First-principles data

H/Si<sub>0.5</sub>Ge<sub>0.5</sub>(100)-(2×1) (two H per dimer, one on each atom), reaction Si-H* + Hf(NEtMe)4 → Si-Hf(NEtMe)3* + HNEtMe (Hf(NEtMe)4 = tetrakis(ethylmethylamido)hafnium), 1.22 nm² periodic slab, gas held at 10 Pa by transition-state theory on optB88-vdW//r²SCAN+rVV10 (remark: r2SCAN+rVV10 missed its lab check on sticking probabilities; crowded by its periodic images; one random arrangement of the alloy; with estimated vibrations) → base-10 logarithm of the unimolecular rate constant from the adsorbed state in s⁻¹ at 250 °C 6.4
product state of O-H* + Ru(cymene)(chd) → O-Ru(cymene)(chd·H)* on amorphous HfO<sub>2</sub> with 6.7 OH per nm², reaction Ru(cymene)(chd·H)* + H2 → Ru(chd·H)(H2)* + cymene (with the co-reactant's H-H bond parted), 1.19 nm² periodic slab, gas held at 10 Pa by transition-state theory on rev-vdW-DF2//r²SCAN+rVV10 (remark: not checked against measurements; a lower path may exist; a structure isn't fully relaxed; crowded by its periodic images; one patch of a glass that a learned potential made; the saddle may be that of another motion; with estimated vibrations) → base-10 logarithm of the unimolecular rate constant from the adsorbed state in s⁻¹ at 250 °C -0.4
a-SiO<sub>2</sub> with a surface OH coverage of 4.1 per nm², reaction O-[C4H12NSi]* + Mo(NMe2)4 → O-Mo(NMe2)3* + [C4H12NSi]NMe2 (Mo(NMe2)4 = tetrakis(dimethylamido)molybdenum) at a full inhibitor layer of bis(dimethylamino)dimethylsilane (bound by SiMe2(NMe2)2 + H* → SiC4H12N* + C2H7N; 2.1 per nm²), 1.45 nm² periodic slab, gas held at 10 Pa by transition-state theory on rev-vdW-DF2//r²SCAN+rVV10 (remark: not checked against measurements; from a constrained structure, not a true saddle; one patch of a glass that a learned potential made; the slab has a lower form; with estimated vibrations) → base-10 logarithm of the unimolecular rate constant from the adsorbed state in s⁻¹ at 250 °C -19.4
clean (110) surface of tungsten, reaction Ru(tmm)(CO)3 → Ru(tmm)(CO)2* + CO* (Ru(tmm)(CO)3 = tricarbonyl(trimethylenemethane)ruthenium) at a full inhibitor layer of butanal (bound by butanal → C4H7O* + ½ H2; 4.0 per nm²), less one molecule per cell,, 1.48 nm² periodic slab, gas held at 10 Pa by transition-state theory on rev-vdW-DF2//r²SCAN+rVV10 (remark: not checked against measurements; from a constrained structure, not a true saddle; the inhibitors move aside, over an unknown barrier; the rate leaves out the wait in a deeper state, so may be far too fast; the top may be a constrained point on the way into the layer; the top may be too high; with estimated vibrations) → base-10 logarithm of the unimolecular rate constant from the adsorbed state in s⁻¹ at 250 °C 0.7, log10 of the reverse rate constant in s⁻¹ at 250 °C -12.8, log10 of the reactive sticking coefficient at 250 °C -10.4
clean (110) surface of molybdenum, reaction MoF6 → MoF5* + F* at a full inhibitor layer of butanal (bound by butanal → C4H7O* + ½ H2; 5.9 per nm²), less one molecule per cell,, 1.54 nm² periodic slab, gas held at 10 Pa by transition-state theory on optB88-vdW//r²SCAN+rVV10 (remark: not checked against measurements; from a constrained structure, not a true saddle; other bonds change too; the adsorbed precursor is ionized, so this holds only at about one per cell; the inhibitors move aside, over an unknown barrier; the top may be a constrained point on the way into the layer; with estimated vibrations) → base-10 logarithm of the unimolecular rate constant from the adsorbed state in s⁻¹ at 400 °C 8.8
clean (100) surface of TiN, reaction AlHMe2 → C2H6Al* + H* (by C-H scission, on the surface's metal atoms; AlHMe2 = hydridodimethylaluminium) at a full inhibitor layer of aniline (bound by aniline → C6H6N* + ½ H2; 4.5 per nm²), less one molecule per cell,, 1.78 nm² periodic slab, gas held at 10 Pa by transition-state theory on rev-vdW-DF2//r²SCAN+rVV10 (remark: not checked against measurements; with estimated vibrations) → base-10 logarithm of the unimolecular rate constant from the adsorbed state in s⁻¹ at 250 °C -9.0
clean (111) surface of copper, reaction [C4H11O3Si]H* + Hf(NMe2)4 → [C4H11O3Si]Hf(NMe2)3* + HNMe2 (Hf(NMe2)4 = tetrakis(dimethylamido)hafnium) at a full inhibitor layer of butyltrihydroxysilane (bound by Si(nBu)(OH)3 → SiC4H11O3* + ½ H2; 5.4 per nm²), 1.48 nm² periodic slab, gas held at 10 Pa by transition-state theory on rev-vdW-DF2//r²SCAN+rVV10 (remark: not checked against measurements; from a constrained structure, not a true saddle; the reference layer relaxed to a lower form; with estimated vibrations) → base-10 logarithm of the unimolecular rate constant from the adsorbed state in s⁻¹ at 250 °C -37.0
clean (0001) surface of ruthenium, reaction [C6H6N]* + CoCp2 → C5H5* + [C6H6N]Co(C5H5)* (CoCp2 = bis(cyclopentadienyl)cobalt) at a full inhibitor layer of aniline (bound by aniline → C6H6N* + ½ H2; 1.9 per nm²), 1.57 nm² periodic slab, gas held at 10 Pa by transition-state theory on rev-vdW-DF2//r²SCAN+rVV10 (remark: not checked against measurements; with estimated vibrations) → base-10 logarithm of the unimolecular rate constant from the adsorbed state in s⁻¹ at 250 °C 6.5
w-CoO(0001) with a bridging OH density of 5.7 × 10¹⁴ cm⁻² (Co native oxide model), reaction O-H* + HfCl4 → O-HfCl3* + HCl at a full inhibitor layer of butanethiol (bound by BuSH + OH* → C4H9S* + H2O; 5.7 per nm²), less one molecule per cell,, 1.40 nm² periodic slab, gas held at 10 Pa by transition-state theory on rev-vdW-DF2//r²SCAN+rVV10 (remark: not checked against measurements; from a constrained structure, not a true saddle; the top may be a constrained point on the way into the layer; this method nearly closes the oxide's gap; with estimated vibrations) → base-10 logarithm of the unimolecular rate constant from the adsorbed state in s⁻¹ at 250 °C 3.3
amorphous Ta<sub>2</sub>O<sub>5</sub> with 4.7 OH·nm⁻² following the surface reaction O-H* + Mo(C<sub>6</sub>H<sub>6</sub>)<sub>2</sub> → O-Mo(C<sub>6</sub>H<sub>6</sub>)(C<sub>6</sub>H<sub>6</sub>·H)*, reaction Mo(C6H6)(C6H6·H)* + H2 → MoH(C6H6)(C6H6·H)* + H* (with that H on an atom that held the fragment), 1.27 nm² periodic slab, gas held at 10 Pa by transition-state theory on optB88-vdW//r²SCAN+rVV10 (remark: not checked against measurements; a lower path may exist; one patch of a glass that a learned potential made; the slab has a lower form; with estimated vibrations) → base-10 logarithm of the unimolecular rate constant from the adsorbed state in s⁻¹ at 250 °C -1.2
amorphous MoO<sub>3</sub> with an OH density of 4.1 nm⁻², as a model of native Mo oxide, reaction O-H* + Ru(PhEt)(Et-chd) → O-Ru(Et-chd)(PhEt·H)* (Ru(PhEt)(Et-chd) = (1-ethyl-1,4-cyclohexadiene)(ethylbenzene)ruthenium), 1.46 nm² periodic slab, gas held at 10 Pa by transition-state theory on optB88-vdW//r²SCAN+rVV10 (remark: r2SCAN+rVV10 missed its lab check on sticking probabilities; a higher saddle may lie on the way; a lower path may exist; one patch of a glass that a learned potential made; with estimated vibrations) → base-10 logarithm of the unimolecular rate constant from the adsorbed state in s⁻¹ at 250 °C -3.1
a-Al<sub>2</sub>O<sub>3</sub> with a surface OH coverage of 7.2 per nm², reaction [C6H5N]H* + ZnEt2 → [C6H5N]ZnEt* + C2H6 (ZnEt2 = diethylzinc) at a full inhibitor layer of aniline (bound by aniline + OH* → C6H6N* + H2O; 4.5 per nm²), less one molecule per cell,, 1.11 nm² periodic slab, gas held at 10 Pa by transition-state theory on optB88-vdW//r²SCAN+rVV10 (remark: not checked against measurements; an unconfirmed saddle; crowded by its periodic images; one patch of a glass that a learned potential made; the slab has a lower form; with estimated vibrations) → base-10 logarithm of the unimolecular rate constant from the adsorbed state in s⁻¹ at 250 °C -3.2
amorphous Si3N4 with 4.3 NH2 and 4.3 NH per nm², carrying the product of N-H* + MoCp2H2 → N-MoH2(C5H5)* + CpH, reaction MoH2(C5H5)* + H2 → MoH3* + CpH, 1.16 nm² cell, gas at 10 Pa by transition-state theory on rev-vdW-DF2//r²SCAN+rVV10 (remark: not checked against measurements; a lower path may exist; includes a rearrangement of the surface; its edge-sharing tetrahedra may be unusually reactive; one patch of a glass that a learned potential made; the slab has a lower form; with estimated vibrations) → base-10 logarithm of the unimolecular rate constant from the adsorbed state in s⁻¹ at 250 °C 8.1
clean (110) surface of NiAl, reaction MoO2Cl2 → MoO2Cl2* (between the inhibitors) at a full inhibitor layer of butanethiol (bound by BuSH → C4H9S* + ½ H2; 6.5 per nm²), less one molecule per cell,, 0.92 nm² periodic slab, gas held at 10 Pa by transition-state theory on optB88-vdW//r²SCAN+rVV10 (remark: not checked against measurements; from a constrained structure, not a true saddle; the adsorbed precursor is ionized, so this holds only at about one per cell; the reference layer relaxed to a lower form; the top may be a constrained point on the way into the layer; with estimated vibrations) → base-10 logarithm of the unimolecular rate constant from the adsorbed state in s⁻¹ at 400 °C 5.3